According to SevenNet-l3i5 (machine-learned potential), Ni3Pt4Cu (P4/mmm) has a c44 of 104.5 GPa, a Poisson's ratio νH in the Hill approximation of 0.321, a longitudinal acoustic velocity (polycrystalline average) of 4.416 km s⁻¹, a shear sound speed (polycrystalline) of 2.268 km s⁻¹ and a Debye temperature (elastic) of 319.1 K. According to Stillinger-Weber (force field), CdZn3Te4 (I-42m) has a c44 of 23.22 GPa, a Poisson's ratio νH in the Hill approximation of 0.321, a longitudinal acoustic velocity (polycrystalline average) of 3.714 km s⁻¹, a shear sound speed (polycrystalline) of 1.906 km s⁻¹ and a Debye temperature (elastic) of 205.2 K. According to PET-OMat-S (machine-learned potential), W3GaC2 (P6_3/mmc) has a c44 of 117.1 GPa, a Poisson's ratio νH in the Hill approximation of 0.310, a longitudinal acoustic velocity (polycrystalline average) of 4.981 km s⁻¹, a shear sound speed (polycrystalline) of 2.612 km s⁻¹ and a Debye temperature (elastic) of 374.0 K. At the PET-OMat-S (machine-learned potential) level, Mn2IrCo2PdGa2 (P-4m2) shows a c44 of 108.6 GPa, a Poisson's ratio νH in the Hill approximation of 0.315, a longitudinal acoustic velocity (polycrystalline average) of 4.972 km s⁻¹, a shear sound speed (polycrystalline) of 2.585 km s⁻¹ and a Debye temperature (elastic) of 364.9 K. According to rigid-ion Morse (force field), CuAlO2 (R3m) has a c44 of 36.78 GPa, a Poisson's ratio νH in the Hill approximation of 0.396, a longitudinal acoustic velocity (polycrystalline average) of 6.993 km s⁻¹, a shear sound speed (polycrystalline) of 2.902 km s⁻¹ and a Debye temperature (elastic) of 464.0 K. According to MACE-MPA-0 (machine-learned potential), Ba3GeO4 (P4/mmm) has a c44 of 30.14 GPa, a Poisson's ratio νH in the Hill approximation of 0.270, a longitudinal acoustic velocity (polycrystalline average) of 4.305 km s⁻¹, a shear sound speed (polycrystalline) of 2.418 km s⁻¹ and a Debye temperature (elastic) of 294.9 K. At the MACE-MPA-0 (machine-learned potential) level, IrAgCu2Co4 (P3m1) shows a c44 of 34.24 GPa, a Poisson's ratio νH in the Hill approximation of 0.362, a longitudinal acoustic velocity (polycrystalline average) of 4.450 km s⁻¹, a shear sound speed (polycrystalline) of 2.070 km s⁻¹ and a Debye temperature (elastic) of 292.0 K. According to PET-MAD-S 1.6 (machine-learned potential), YPd6Sb (P4/mmm) has a c44 of 59.28 GPa, a Poisson's ratio νH in the Hill approximation of 0.326, a longitudinal acoustic velocity (polycrystalline average) of 4.263 km s⁻¹, a shear sound speed (polycrystalline) of 2.165 km s⁻¹ and a Debye temperature (elastic) of 282.5 K. According to PET-OMAD-S (machine-learned potential), ordered Cd0.5Zn0.5Te (P4/mmm) has a c44 of 11.98 GPa, a Poisson's ratio νH in the Hill approximation of 0.323, a longitudinal acoustic velocity (polycrystalline average) of 3.316 km s⁻¹, a shear sound speed (polycrystalline) of 1.696 km s⁻¹ and a Debye temperature (elastic) of 193.5 K. According to PET-OMat-S (machine-learned potential), PdCdIn4 (P4/mmm) has a c44 of 19.86 GPa, a Poisson's ratio νH in the Hill approximation of 0.260, a longitudinal acoustic velocity (polycrystalline average) of 2.536 km s⁻¹, a shear sound speed (polycrystalline) of 1.444 km s⁻¹ and a Debye temperature (elastic) of 161.7 K. According to optB86b-vdW, ZrOs2Sn (Fm-3m) has a c44 of 112.4 GPa, a Poisson's ratio νH in the Hill approximation of 0.331, a longitudinal acoustic velocity (polycrystalline average) of 4.891 km s⁻¹, a shear sound speed (polycrystalline) of 2.458 km s⁻¹ and a Debye temperature (elastic) of 319.1 K. According to r²SCAN, Sb2AlP2As (I4/mmm) has a c44 of 39.17 GPa, a Poisson's ratio νH in the Hill approximation of 0.221, a longitudinal acoustic velocity (polycrystalline average) of 5.455 km s⁻¹, a shear sound speed (polycrystalline) of 3.264 km s⁻¹ and a Debye temperature (elastic) of 391.2 K. According to SevenNet-l3i5 (machine-learned potential), BaRhCoSn2 (P4/nmm) has a c44 of 20.14 GPa, a Poisson's ratio νH in the Hill approximation of 0.392, a longitudinal acoustic velocity (polycrystalline average) of 3.669 km s⁻¹, a shear sound speed (polycrystalline) of 1.548 km s⁻¹ and a Debye temperature (elastic) of 183.9 K. According to SevenNet-l3i5 (machine-learned potential), HfNb4C5 (R-3m) has a c44 of 198.1 GPa, a Poisson's ratio νH in the Hill approximation of 0.253, a longitudinal acoustic velocity (polycrystalline average) of 7.576 km s⁻¹, a shear sound speed (polycrystalline) of 4.354 km s⁻¹ and a Debye temperature (elastic) of 635.3 K. At the MACE-MPA-0 (machine-learned potential) level, V4Ni3 (P6/mmm) shows a c44 of 65.77 GPa, a Poisson's ratio νH in the Hill approximation of 0.290, a longitudinal acoustic velocity (polycrystalline average) of 6.181 km s⁻¹, a shear sound speed (polycrystalline) of 3.361 km s⁻¹ and a Debye temperature (elastic) of 485.3 K. At the r²SCAN level, Ni7Cu2 (P-62m) (remark: doubtful) shows a c44 of 44.96 GPa, a Poisson's ratio νH in the Hill approximation of 0.339, a longitudinal acoustic velocity (polycrystalline average) of 5.628 km s⁻¹, a shear sound speed (polycrystalline) of 2.777 km s⁻¹ and a Debye temperature (elastic) of 419.4 K.